DFT results

compound; case; method; average Pb–F bond length [Å]; number of hydrogen bonds donated to outer-sphere water molecules; nHB accepted from outer-shell waters
aqueous [PbF3]⁻; trigonal pyramidal, singlet; B3LYP-D4/C-PCM with 12 explicit outer waters; 2.266; 0.00; 6